DFT results

At the OFR2 level, Ir₄Nb₃TaLa₂ in No. 21 shows a volume per atom of 20.9 A^3/atom.